DFT results

## perovskite Ti3AlC
OFR2 results
volume per atom: 14.3 Å³ per atom

## GaAl2P3 (gallium aluminum phosphide) (I-4m2)
PBEsol+D3(BJ) results
volume per atom: 20.1 Å³ per atom